crystal; symmetry; functional; remark; ΔHf [eV atom⁻¹]
Zr3Nb3Ir2; Pmm2; HSE06; doubtful: it includes the strain energy of another functional's geometry; -0.5
Sn2O; P-3m1; LAK; doubtful: it relaxed to a cell whose proportions differ from the given one's by over 8%; -0.4